DFT results

Formula  System  Method  Remark  Activation barrier relative to the adsorbed reactant [eV]
reaction Rh(acac)(cod)* → Rh(acac)* + cod* on Rh(111) precovered with 5.1 O per nm²  1.57 nm² cell, acac: acetylacetonate, cod: 1,5-cyclooctadiene  r2SCAN+rVV10//rev-vdW-DF2  the same calculation in rev-vdW-DF2 missed its lab check on clean surfaces' barriers; the barrier may be far too high, as the path may not begin at the reactant's lowest pose; only an estimate, as no saddle converged; the slab's lower magnetic state isn't used  2.11